DFT results

Task: estimate the r²SCAN+rVV10 result for the added Co atom (originally bonded to 4 Cl) on CoCl2(10-14) + 1 CoCl2 unit (in-plane supercell area: 1.49 nm2).
Answer: net Bader charge on the Co atom 1.16 e and bond length from the Co atom to its nearest bonded surface atom 2.26 Å